Computed values

PbMn2F6 (P-31m, No. 162); DD-r2SCANH; net magnetic moment 1.11 μB/atom
LiScNiSi (F-43m); r2SCAN; lattice constant a 5.938 Å; density 4.399 g/cm³; mean distance to the nearest neighbour 2.571 Å
CuF3 (C2/m, No. 12), +1.5% shear deformation between [010] and [001]; PBEsol+DMFT; largest lasting moment of a d shell in the paramagnet 1.800 μB; largest instantaneous moment of a d shell 1.846 μB
ordered W0.5Mo0.5Pd2 (P4/mmm, No. 123); r2SCAN; calculated band gap 0.00 eV